Simulation summary

Compound, Case, Functional, Remark, Ground-state Bader charge of C [e], "C Bader charge (core-hole state, incl. hole charge) [e]", Gain in QTAIM electron population of the adsorbate due to the core hole (exaggerates the charge transfer), Spread of the C 1s initial-state shifts across like atoms (highest minus lowest) [eV]
surface-hydroxylated m-HfO2(-111) (2.3 OH_t and 2.3 OH_br per nm²), "C atom (in C6H18N3Zr; bonded to 3 H and N; one of 6 alike) of reacted Zr(NMe2)4 (split into C6H18N3Zr (on Hf and O) and C2H7N (with H from the slab, with no bond to the surface)), surface coverage 0.76 nm⁻²", r2SCAN on r2SCAN+rVV10 geometries, other products may be lower, 0.45, -0.73, 0.19, 0.25